Calculated properties

Crystal, Space group, Theory, Bulk modulus K [GPa]
orthorhombic Ni3O4, "Cmmm, #65", r2SCAN+U, 165